[DFT-PBE] Si6GeSn5 in P3m1, Mg_Sn defect (site 5 of 5), 1 in 15 (remark: doubtful): substitutional energy = 1.1 eV
[DFT-PBE] Mn2Al5 (100) in P4/mbm, 13.2 Å film: avg. NN distance rNN = 2.598 Å, film thickness t from the outermost nuclear positions = 12.61 Å, smallest interatomic separation = 2.538 Å
[SevenNet-l3i5 (machine-learned potential)] SiGeN2O in P21: atomic volume = 13 Å³/atom
[DFT (LDA)] Al5InP3As3 in Cm: directional harmonic mean hole mass ⟨1/mh*⟩⁻¹ = 0.238 m_0
[DFT-HSE06] Sn2Pb5GeTe2Se6 in Cm (remark: doubtful: it includes the strain energy of another functional's geometry): enthalpy of mixing ΔH_mix from the Pm end members SnGe3TeSe3 and SnPb3TeSe3 = -33.93 meV/atom
[DFT-r2SCAN] Al, (111) slab, about 12 Å thick, with In for the outermost Al: DOS within ~0.2 eV of EF = 0.432 states/eV per atom
[DFT-HSE06] theta-Al2O3 in C2/m, (100) surface, 5.8 Å film: ionization potential (IP) = 8.3 eV
[PBE+D3(BJ)] WMoS2Se2 in Cm, freestanding sheet, 1 layer: avg. NN distance rNN = 2.445 Å, distance between the outermost atomic planes = 3.397 Å, lattice constant a = 3.224 Å, b-axis lattice constant = 5.570 Å
[DFT-PBEsol] CoAuSi2 (100) in Pmn21, 7.0 Å film: workfunction = 4.8 eV
[DFT-PBEsol] Si4Ge3C in P-43m: incompressibility = 95 GPa
[DFT-PBEsol] wurtzite ZnS in P63mc: lattice constant a = 3.784 Å, unit-cell edge length c = 6.211 Å, crystal density = 4.203 g/cm³, avg. NN distance rNN = 2.320 Å, smallest interatomic separation = 2.320 Å [experimental value: a = 3.81, c = 6.26 Å (wurtzite), density 4.101 g/cm³ (2H)]
[DFT (LDA)] Ga4TeSeS2 in Cm, freestanding sheet, 2 layers (remark: doubtful): ionization potential (IP) = 5.8 eV
[SevenNet-0 (machine-learned potential)] MgScGaO4 in R3m: incompressibility = 149 GPa
[PW91] Al2InGa3Sb6 (10-10) in P31m, 19.7 Å film: calculated smallest valence-to-conduction band gap at the same k-point = 0.606 eV
[DFT-PBEsol] CoCuSbAs in P3m1: calculated band gap = 0.0 eV
[DFT-PBEsol] ordered Sn0.4Si0.6 in Cm, neutral O_i defect, 30-atom cell: DOS within ~0.4 eV of EF = 0.194 states/eV per atom